Formula & Symmetry & System & Functional & Remark & Result & expt. \\
\hline
WMo7 & P2/m & - & RPBE & - & average DOS within approximately ±0.2 eV of the Fermi level 0.626 states/eV per atom & - \\
NbWS4 & Cm & +2.4% biaxial strain in the (100) plane & PBEsol & - & average DOS within approximately ±0.2 eV of the Fermi level 0.432 states/eV per atom & - \\
BaSb2 & Cmmm & - & SCAN & - & average DOS within approximately ±0.2 eV of the Fermi level 0.504 states/eV per atom; mean Fermi speed 4.914 10⁵ m/s & - \\
rhombohedral Al$_{2}$RuFeO$_{6}$ & R3, No. 146 & - & WC & doubtful: the average over energy may be far from the value at the Fermi level itself, and can even change the other way & average DOS within approximately ±0.2 eV of the Fermi level 0.724 states/eV per atom; spin polarization near the Fermi level -9.05 % & - \\
Au & Fm-3m & - & r2SCAN & - & average DOS within approximately ±0.2 eV of the Fermi level 0.272 states/eV per atom; mean Fermi speed 14.16 10⁵ m/s; Drude ħω_p (rms average over x, y and z) 9.118 eV; bulk resistivity × MFP, directional mean 8.528 10⁻¹⁶ Ω m² & plasma energy = 9.1 eV (Drude model parameter) \\
Ti2NbN3 & I4/mmm & +0.75% biaxial strain in the (001) plane & r2SCAN & - & average DOS within approximately ±0.2 eV of the Fermi level 0.435 states/eV per atom; E(ε) − E(0) 2.219 meV atom⁻¹; average in-plane stress (tensile positive) 5.046 GPa & - \\
hexagonal AuCd & P6$_{3}$/mmc, No. 194 & - & PBE & - & average DOS within approximately ±0.2 eV of the Fermi level 0.266 states/eV per atom; mean Fermi speed 11.27 10⁵ m/s; Drude ħω_p (rms average over x, y and z) 6.777 eV; intraband plasma frequency ω$_{p}$ (E ∥ ab) 6.853 eV; bare c-axis plasma frequency ω$_{p}$,c 6.621 eV; bulk resistivity × MFP, directional mean 13.26 10⁻¹⁶ Ω m² & - \\
rhombohedral elemental antimony & R$\bar{3}$m, No. 166 & under uniaxial strain of +1.2% in the [0001] direction & SCAN & doubtful: the k-mesh, or the interpolation on it, may be too coarse & average DOS within approximately ±0.2 eV of the Fermi level 0.077 states/eV per atom & - \\
ScBN2 & P4/mmm & - & PBEsol & doubtful & average DOS within approximately ±0.2 eV of the Fermi level 0.169 states/eV per atom & - \\
Bi2TlAlO6 & P4/mmm & - & PBE & doubtful & average DOS within approximately ±0.2 eV of the Fermi level 0.097 states/eV per atom & - \\
orthorhombic nickel monogermanide & - & - & LDA (VWN) & - & average DOS within approximately ±0.2 eV of the Fermi level 0.304 states/eV per atom & - \\
hexagonal WHfSe$_{2}$Te$_{2}$ & P$\bar{6}$m2, No. 187 & under uniaxial strain of +2% in the [11$\bar{2}$0] direction, other dimensions fixed & PBE+D3(BJ) & - & average DOS within approximately ±0.2 eV of the Fermi level 0.614 states/eV per atom; E(ε) − E(0) 1.451 meV atom⁻¹; longitudinal stress in uniaxial tension (+) or compression (−) 0.916 GPa & - \\
Hf3TiN4 & Imm2 & - & PBE & - & average DOS within approximately ±0.2 eV of the Fermi level 0.275 states/eV per atom & - \\
NbWS2Te2 & - & sheet, +1% biaxial strain in its plane & PBEsol & - & average DOS within approximately ±0.2 eV of the Fermi level 0.716 states/eV per atom & - \\
Zr2WVN4 & Cm & - & PBEsol & - & average DOS within approximately ±0.2 eV of the Fermi level 0.401 states/eV per atom & - \\
Cu6ZnBi & Pmm2 & +1% biaxial strain in the (010) plane & LDA & - & average DOS within approximately ±0.2 eV of the Fermi level 0.281 states/eV per atom & - \\
A15 Ta3Au & Pm-3n & - & PBE & - & average DOS within approximately ±0.2 eV of the Fermi level 1.397 states/eV per atom & - \\
tetragonal LaYAu$_{2}$Bi$_{4}$ & P4mm, No. 99 & - & PBEsol & - & average DOS within approximately ±0.2 eV of the Fermi level 0.408 states/eV per atom & - \\
orthorhombic BaCaAu$_{2}$Si$_{2}$ & Pmm2, No. 25 & - & RPBE & - & average DOS within approximately ±0.2 eV of the Fermi level 0.591 states/eV per atom & - \\
orthorhombic Sr$_{2}$ZnBi$_{2}$ & Ibam, No. 72 & under uniaxial strain of +2.4% in the [001] direction, other dimensions fixed & PBE & doubtful & average DOS within approximately ±0.2 eV of the Fermi level 0.083 states/eV per atom & - \\
orthorhombic VW & Cmmm, No. 65 & -4.5% biaxial (001) strain at constant perpendicular cell length & PBEsol & - & average DOS within approximately ±0.2 eV of the Fermi level 0.778 states/eV per atom; mean Fermi speed 5.655 10⁵ m/s & - \\
ZrTiN2 & P-6m2 & -1.5% biaxial strain in the (0001) plane & r2SCAN & - & average DOS within approximately ±0.2 eV of the Fermi level 0.297 states/eV per atom; mean Fermi speed 4.256 10⁵ m/s; E(ε) − E(0) 9.991 meV atom⁻¹; average in-plane stress (tensile positive) -9.466 GPa & - \\
hexagonal molybdenum mononitride & P6$_{3}$/mmc, No. 194 & under uniaxial strain of +1.6% in the [11$\bar{2}$0] direction & WC & - & average DOS within approximately ±0.2 eV of the Fermi level 0.387 states/eV per atom & - \\
monoclinic Pb$_{3}$Ge$_{5}$ & Pm, No. 6 & - & PBEsol & - & average DOS within approximately ±0.2 eV of the Fermi level 0.303 states/eV per atom & - \\